crystal & space group & theory & E$_{form}$ [eV atom⁻¹] \\
\hline
CsSc$_{18}$C$_{9}$ & P$\bar{3}$1m, #162 & r2SCAN & -0.48 \\